Computed values

According to DFT-r2SCAN, NiLa2GeN (space group P2_1/m) has an average Bader charge of La of 1.61 e, an average Bader charge of Ni of -0.33 e, an average Bader charge of Ge of -1.22 e and an average Bader charge of N of -1.66 e. At the r²SCAN+U level, antifluorite FeLi5O4 shows an average Bader charge of Li of 0.88 e, an average Bader charge of Fe of 1.68 e and an average Bader charge of O of -1.52 e. At the r²SCAN+rVV10 level, SnGe2Cl6 (space group C2/c) shows an average Bader charge of Sn of 1.32 e, an average Bader charge of Ge of 1.15 e and an average Bader charge of Cl of -0.61 e. At the DFT-r2SCAN level, Al7Fe5Y (space group Imm2) shows an average Bader charge of Y of 1.57 e, an average Bader charge of Fe of -1.35 e and an average Bader charge of Al of 0.74 e. At the DFT-r2SCAN level, RuFe3Nb2 (space group R-3m) shows an average Bader charge of Nb of 0.93 e, an average Bader charge of Fe of -0.20 e and an average Bader charge of Ru of -1.26 e. At the DFT-r2SCAN level, Au3SrGe (space group I4mm) shows an average Bader charge of Sr of 1.50 e, an average Bader charge of Au of -0.60 e and an average Bader charge of Ge of 0.31 e. According to DFT-r2SCAN, AuCsF3 (space group C2/m) has an average Bader charge of Cs of 0.93 e, an average Bader charge of Au of 1.06 e and an average Bader charge of F of -0.66 e. According to DFT-r2SCAN, ZnAuHfMg (space group F-43m) has an average Bader charge of Mg of 1.59 e, an average Bader charge of Hf of 1.52 e, an average Bader charge of Au of -2.22 e and an average Bader charge of Zn of -0.90 e.